Calculated properties

formula, system, theory, remark, E_TS − E(gas-phase reactant) [eV]
the reaction CH3OH* → CH2OH* + H* on Rh(111) precovered with 6.0 Cl per nm², 1.01 nm² cell, r2SCAN+rVV10//rev-vdW-DF2, the same calculation in rev-vdW-DF2 missed its lab check on clean surfaces' barriers; any barrier to entering the layer is left out; the slab's lower magnetic state isn't used, -0.12
splitting of adsorbed CH3CH2CH2CH3 into adsorbed CH3CH2CH2CH2 and one hydrogen adatom on the silicon-terminated (10-11) plane of hexagonal MoSi2, -, RPBE//rev-vdW-DF2, -, 1.87
C2H4* → CH2CH* + H* on Ru(0001) precovered with 9.8 CH/nm², 1.02 nm² cell, r2SCAN+rVV10//rev-vdW-DF2, the same calculation in rev-vdW-DF2 missed its lab check on clean surfaces' barriers; any barrier to entering the layer is left out, -0.75
reaction Ni(CO)4* → Ni(CO)3* + CO* on Al/Ni-terminated NiAl(110) precovered with 4.3 CO per nm², 0.94 nm² cell, RPBE//rev-vdW-DF2, any barrier to entering the layer is left out, 1.21
Si2H6* → SiH3SiH2* + H* on Mo(110) precovered with 4.5 N(CH3)2/nm², 1.12 nm² cell, RPBE//rev-vdW-DF2, the saddle is mainly another motion than the bond's breaking, 1.87
surface reaction SiH2Cl2(ad) → SiHCl2(ad) + H(ad) on the Si termination of C54-TiSi2(111) in the presence of 8.8 preadsorbed Br atoms per nm², 1.36 nm² cell, r2SCAN+rVV10//rev-vdW-DF2, "the same calculation in rev-vdW-DF2 missed its lab check on clean surfaces' barriers; the layer has a lower arrangement that the search missed; the surface itself rearranges; counts from the reactant's rearranged layer; the top may be too high, as its layer is in a higher form than the reactant's; the search may have missed a lower arrangement of the layer; may include a further rebuilding of the surface; the layer is metastable", 1.77
the reaction SiHI3* → SiI3* + H* on Si-terminated tetragonal WSi2(112), -, RPBE//rev-vdW-DF2, further bonds break past the saddle, 0.57
reaction SiCl2I2* → SiCl2I* + I* on Si-terminated ZrSi2(021) (axes c < a < b), -, RPBE//rev-vdW-DF2, the saddle is mainly another motion than the bond's breaking; the top lies below the separated reactants or products, 0.30
reaction Ir(EtCp)(chd)* → Ir(cyclo[C(CHCH3)CHCHCHCH])(chd)* + H* on Ir(111) precovered with 1.2 (EtCp) per nm², "1.61 nm² cell, chd: 1,3-cyclohexadiene", r2SCAN+rVV10//rev-vdW-DF2, the same calculation in rev-vdW-DF2 missed its lab check on clean surfaces' barriers; any barrier to entering the layer is left out, -0.59
elementary step Al(CH3)2Cl* → Al(CH3)Cl* + CH3* over the Al termination of θ-CuAl2(001) in the presence of 6.8 preadsorbed CH3 species per nm², 1.46 nm² cell, RPBE//rev-vdW-DF2, "the surface itself rearranges; the layer rearranges into a higher form than its reference, and a lower one may exist", 2.71
"NiSi(111) surface reaction SiCl3N(C(CH3)(NCH(CH3)2))(CH(CH3)2) → iPr-amd + SiCl3 (Ni/Si termination, all species adsorbed)", "iPr-amd: N,N'-diisopropylacetamidinate", RPBE//rev-vdW-DF2, "only an estimate, as no saddle converged", 2.64